Simulation summary

Calculations on cubic OsO2 (Pa-3) with DFT (r2SCAN) yield an Os-site V_zz of -9.29 ×10²¹ V/m², an osmium electric field gradient (EFG) asymmetry parameter of 0.00, a modulus of the osmium nuclear quadrupole coupling e²Qq/h of 193 MHz and a highest Os NQR frequency of 96.6 MHz.
Calculations on orthorhombic Mg3Au2Al (Ibam) with DFT (r2SCAN) yield an Au-site V_zz of -16.0 ×10²¹ V/m², a gold electric field gradient (EFG) asymmetry parameter of 0.31, a modulus of the gold nuclear quadrupole coupling e²Qq/h of 212 MHz and a highest Au NQR frequency of 108 MHz.
Calculations on Tl2HgGe2Cl6 (P-1) with r²SCAN+rVV10 yield a Hg-site V_zz of 9.47 ×10²¹ V/m², a mercury electric field gradient (EFG) asymmetry parameter of 0.88, a modulus of the mercury nuclear quadrupole coupling e²Qq/h of 88.6 MHz and a highest Hg NQR frequency of 49.7 MHz.
With DFT (r2SCAN), we obtain for MnCu6Au2 (C2/m) an Au-site V_zz of 5.62 ×10²¹ V/m² and a gold electric field gradient (EFG) asymmetry parameter of 0.74.
With DFT (r2SCAN), we obtain for hexagonal Y3Mg3Pd2Pt (P-62m) an Y-site V_zz of 0.21 ×10²¹ V/m².
With r²SCAN+rVV10, we obtain for tetragonal ordered Mg0.5Hg0.5Te (P-4m2) a Hg-site V_zz of -0.73 ×10²¹ V/m² and a mercury electric field gradient (EFG) asymmetry parameter of 0.00.
With DFT (r2SCAN), we obtain for orthorhombic Lu2PtSi (Amm2) a Pt-site V_zz of 33.7 ×10²¹ V/m², a platinum electric field gradient (EFG) asymmetry parameter of 0.05 and a silicon electric field gradient (EFG) asymmetry parameter of 0.08.
With r²SCAN+rVV10, we obtain for TlIrBr6 (C2/m) an Ir-site V_zz of 13.5 ×10²¹ V/m², an iridium electric field gradient (EFG) asymmetry parameter of 0.29, a modulus of the iridium nuclear quadrupole coupling e²Qq/h of 267 MHz and a highest Ir NQR frequency of 135 MHz.